Computed values

Task: estimate the HSE06+D3 result for rhombohedral MoS2 (uniaxial strain ε = +1% along [1-100]).
Answer: mean transverse strain ε_trans -0.214 %

Q: What does DFT-r2SCAN give for NaBrF2 (space group P6_3/mmc) (uniaxial strain ε = -1.5% along [0001])?
A: The mean transverse strain ε_trans is 0.622 %.

Q: What does DFT-r2SCAN give for ordered Ga0.2Al0.8N (space group I4/m) (uniaxial strain ε = +1% along [001])?
A: The mean transverse strain ε_trans is -0.285 %.

Q: What does DFT-r2SCAN give for Ga2Ti6C (space group P4/mmm) (uniaxial strain ε = -1% along [001])?
A: The mean transverse strain ε_trans is 0.275 %.

Q: What does DFT-r2SCAN give for In3Ga2N4As (space group R3m) (+2.25% uniaxial strain along [0001])?
A: The mean transverse strain ε_trans is -0.520 %.

Q: What does r2SCAN+D3(BJ) give for 1T-TaSe2 (uniaxial strain ε = +1.6% along [11-20])?
A: The mean transverse strain ε_trans is -0.314 %.

Task: estimate the r2SCAN+D3(BJ) result for rhombohedral Sb2Te3 (uniaxial strain ε = +1.6% along [1-100]).
Answer: mean transverse strain ε_trans -0.528 %

Task: estimate the DFT-r2SCAN result for ordered Sn0.125Si0.875 (space group P3m1) (uniaxial strain ε = -0.8% along [1-100]).
Answer: mean transverse strain ε_trans 0.187 %

Q: What does DFT-r2SCAN give for CdPbNa2Cl6 (space group R3) (uniaxial strain ε = +0.5% along [1-100])?
A: The mean transverse strain ε_trans is -0.177 %.

Q: What does DFT-r2SCAN give for ZnMg2O3 (space group I4/mmm) (uniaxial strain ε = +2.4% along [110])?
A: The mean transverse strain ε_trans is -0.636 %.

Q: What does DFT-r2SCAN give for BaMg3La2 (space group P4/mmm) (-1.5% uniaxial strain along [110])?
A: The mean transverse strain ε_trans is 0.330 %.

Q: What does DFT-r2SCAN give for Al2In3Sb2As3 (space group R3m) (uniaxial strain ε = -1% along [1-100])?
A: The mean transverse strain ε_trans is 0.275 %.

Q: What does DFT-HSE06 give for Mg2HgZn5Se8 (space group P3m1) (+3% uniaxial strain along [11-20])?
A: The mean transverse strain ε_trans is -0.927 %.

Task: estimate the DFT-HSE06 result for HfSiO4 (space group I4_1/amd) (uniaxial strain ε = +1% along [001]).
Answer: mean transverse strain ε_trans -0.305 %

Q: What does DFT-r2SCAN give for Ag3LiNa2C6 (space group R32) (uniaxial strain ε = +1.5% along [11-20])?
A: The mean transverse strain ε_trans is -0.539 %.

Task: estimate the DFT-r2SCAN result for NbFr2SeCl5 (space group I4mm) (uniaxial strain ε = -3% along [001]).
Answer: mean transverse strain ε_trans 1.018 %

Q: What does r2SCAN+D3(BJ) give for 1T-PtSe2 (space group P-3m1) (+0.5% uniaxial strain along [11-20])?
A: The mean transverse strain ε_trans is -0.302 %.

Task: estimate the DFT-HSE06 result for tetragonal rutile SnO2 (uniaxial strain ε = -0.8% along [110]).
Answer: mean transverse strain ε_trans 0.111 %

Q: What does DFT-r2SCAN give for ZnHgTi2O6 (space group R3) (-1.2% uniaxial strain along [0001])?
A: The mean transverse strain ε_trans is 0.254 %.

Q: What does DFT-HSE06 give for NaKCsSb (space group P-3m1) (uniaxial strain ε = -4.5% along [11-20])?
A: The mean transverse strain ε_trans is 1.525 %.

Q: What does DFT-r2SCAN give for wurtzite ZnTe (space group P6_3mc) (uniaxial strain ε = +1.5% along [0001])?
A: The mean transverse strain ε_trans is -0.308 %.

Q: What does DFT-r2SCAN give for SnSi5 (space group I-4m2) (uniaxial strain ε = +3.6% along [110])?
A: The mean transverse strain ε_trans is -0.932 %.

Q: What does DFT-r2SCAN give for Ni4PdCo (space group P3m1) (uniaxial strain ε = +1.2% along [11-20])?
A: The mean transverse strain ε_trans is -0.367 %.

Q: What does r2SCAN+D3(BJ) give for ordered GaTe0.125Se0.875 (space group P3m1) (uniaxial strain ε = +0.75% along [11-20])?
A: The mean transverse strain ε_trans is -0.169 %.

Task: estimate the DFT-r2SCAN result for 2H-CuYO2 (space group P6_3/mmc) (uniaxial strain ε = -1.6% along [0001]).
Answer: mean transverse strain ε_trans 0.590 %

Task: estimate the rVV10 result for SnZrS2Te2 (space group P3m1) (uniaxial strain ε = -1.5% along [11-20]).
Answer: mean transverse strain ε_trans 0.561 %

Task: estimate the DFT-r2SCAN result for ordered ZnS0.25Se0.75 (space group I-42m) (uniaxial strain ε = -1% along [001]).
Answer: mean transverse strain ε_trans 0.374 %

Task: estimate the DFT-HSE06 result for Zn2Cd2CaTe5 (space group R3m) (uniaxial strain ε = +0.75% along [0001]).
Answer: mean transverse strain ε_trans -0.220 %

Q: What does DFT-r2SCAN give for FeSi2 (space group P4/mmm) (uniaxial strain ε = +1% along [001])?
A: The mean transverse strain ε_trans is -0.221 %.

Q: What does DFT-r2SCAN give for TaSnSe2 (space group P-6m2) (-2.25% uniaxial strain along [1-100])?
A: The mean transverse strain ε_trans is 0.479 %.

Q: What does DFT-r2SCAN give for Ga4Ti2Lu (space group I4/mmm) (uniaxial strain ε = +1.2% along [001])?
A: The mean transverse strain ε_trans is -0.251 %.

Q: What does DFT-HSE06 give for Al7As2Sb5 (space group R3m) (uniaxial strain ε = -2% along [11-20])?
A: The mean transverse strain ε_trans is 0.473 %.